| Crystal | Functional | Remark | log10(k_des/s⁻¹) at 200 °C | log10(k_des/s⁻¹) at 300 °C | log10(k_des/s⁻¹) at 400 °C |
|---|---|---|---|---|---|
| ring-closed CH(CH2CH3)CH2CH2CH2CH2 adsorbed on the aluminum-terminated (10-11) face of Ni2Al3 | detailed balance with unit sticking on r2SCAN+rVV10//rev-vdW-DF2 | the same calculation in rev-vdW-DF2 missed its lab check on binding energies | 10.8 | 11.8 | 12.4 |
| RuCl3/RuAl(110) with mixed Al/Ru termination | detailed balance with unit sticking on RPBE//rev-vdW-DF2 | the same calculation in rev-vdW-DF2 missed its lab check on binding energies; some starts fell apart, so it may be short-lived | -13.8 | -8.2 | -4.2 |
| HCN on Al-terminated D0₂₃-ZrAl3(110) | detailed balance with unit sticking on optB88-vdW//rev-vdW-DF2 | the same calculation in rev-vdW-DF2 missed its lab check on binding energies | -2.4 | 1.0 | 3.4 |
| cyclo[CH2CH2CH2CH2CH2] adsorbate on the Sc/Si-terminated (010) surface of ScSi (axis setting c < a < b) | detailed balance with unit sticking on r2SCAN+rVV10//rev-vdW-DF2 | the same calculation in rev-vdW-DF2 missed its lab check on binding energies | 10.9 | 11.9 | 12.5 |
| CH3C(O)CHCCH2 adsorbate on Al/Cu-terminated η2-CuAl(001) slab (axes b < c < a) | detailed balance with unit sticking on RPBE//rev-vdW-DF2 | the same calculation in rev-vdW-DF2 missed its lab check on binding energies | -2.2 | 1.5 | 4.1 |
| C6H6 adsorbate on Rh(100) | detailed balance with unit sticking on optB88-vdW//rev-vdW-DF2 | the same calculation in rev-vdW-DF2 missed its lab check on binding energies | -12.3 | -7.2 | -3.7 |
| AlHI2 adsorbed on Al/Cu-terminated θ-CuAl2(101) | detailed balance with unit sticking on r2SCAN+rVV10//rev-vdW-DF2 | the same calculation in rev-vdW-DF2 missed its lab check on binding energies | -4.1 | -0.5 | 2.0 |
| CH2CHCHCH2 adsorbate on Ir(100) | detailed balance with unit sticking on r2SCAN+rVV10//rev-vdW-DF2 | the same calculation in rev-vdW-DF2 missed its lab check on binding energies | -18.0 | -11.7 | -7.3 |
| cyclo[C(CH3)(SiH3)CHCHCHCH] adsorbed on Si-terminated ZrSi2(021) (axes c < a < b) | detailed balance with unit sticking on optB88-vdW//rev-vdW-DF2 | the same calculation in rev-vdW-DF2 missed its lab check on binding energies | 6.9 | 9.1 | 10.6 |
| Si-terminated HfSi(210) slab with SiF2I2 adsorbed (bulk axes b < c < a) | detailed balance with unit sticking on r2SCAN+rVV10//rev-vdW-DF2 | the same calculation in rev-vdW-DF2 missed its lab check on binding energies; an adsorbate has partly split | -3.6 | -0.2 | 2.3 |
| TiF3/Ti5Si3(0001) with mixed Si/Ti termination | detailed balance with unit sticking on optB88-vdW//rev-vdW-DF2 | the same calculation in rev-vdW-DF2 missed its lab check on binding energies; the program warned about an electronic state | -18.8 | -12.4 | -8.0 |